DFT results

Task: estimate the PBE0-D3(BJ)//ωB97X-D3(BJ) result for gas-phase SnF₃⁺ production via e⁻ + SnF₃(OH) → SnF₃⁺ + OH + 2e⁻ (remark: not checked against measurements).
Answer: Eth (thermochemical, 0 K) 13.64 eV